r2SCAN on r2SCAN+rVV10 geometries gives one H2 molecule in amorphous SiBCN with 8% H (modelled as Si28B24N54C8H10) (at one cell's bottleneck, in a ring of 3 Si, 4 B, 1 C and 6 N atoms, centred 1.54 Å from the nearest atom of the undisturbed glass, closest contact H to H 1.79 Å) (remark: not checked against measurements; the glass is a bond-switching model; for the intact gas, which may also react with the glass) a permeation activation energy EP (maximum along the most favorable pathway through the glass, measured from the free gas) of 0.70 eV and an Ea for diffusion (highest transition state on the easiest route through the glass vs. the most stable site) of 0.77 eV. rev-vdW-DF2 on r2SCAN+rVV10 geometries gives one Xe atom in amorphous sp²-BN (bottleneck of one cell, ring atoms: 9 B and 9 N, center to nearest atom of unperturbed glass: 1.52 Å, shortest contact: 2.63 Å for Xe–B) (remark: not checked against measurements; the glass is a bond-switching model; bonds of the glass change) a permeation activation energy EP (maximum along the most favorable pathway through the glass, measured from the free gas) of 4.63 eV and an Ea for diffusion (highest transition state on the easiest route through the glass vs. the most stable site) of 4.74 eV. rev-vdW-DF2 on r2SCAN+rVV10 geometries predicts that one CO molecule in organosilicate glass (SiCOH) with CH2 as a quarter of its bridges (modelled as Si32C16O48H32) (at one cell's bottleneck, in a ring of 7 Si, 1 C and 6 O atoms, centred 2.02 Å from the nearest atom of the undisturbed glass, closest contact O to H 2.13 Å) (remark: not checked against measurements; the glass is a bond-switching model) has a permeation activation energy EP (maximum along the most favorable pathway through the glass, measured from the free gas) of 1.15 eV and an Ea for diffusion (highest transition state on the easiest route through the glass vs. the most stable site) of 1.44 eV. rev-vdW-DF2 on r2SCAN+rVV10 geometries gives one CH4 molecule in SiCO glass without hydrogen (carbon content 9 at.%, represented by Si42C10O64) (bottleneck of one cell, ring = 12 Si + 1 C + 11 O, d(bottleneck center–nearest atom) = 2.7 Å in the unperturbed host, guest–host d_min = 2.16 Å for H···O) (remark: not checked against measurements; the glass is a bond-switching model) a permeation activation energy EP (maximum along the most favorable pathway through the glass, measured from the free gas) of 0.09 eV and an Ea for diffusion (highest transition state on the easiest route through the glass vs. the most stable site) of 0.44 eV.